Computed values

With AM05, we obtain for rhombohedral NbWPtAl3 (R3m) (remark: doubtful: it includes the strain energy of another functional's geometry) a ΔE_mix vs. R-3m W2PtAl3 and R-3m Nb2PtAl3 of -28.72 meV atom⁻¹.